Cu(110) under 3% of biaxial compression / r2SCAN+rVV10 / εd − EF of surface-layer Cu: -2.53 eV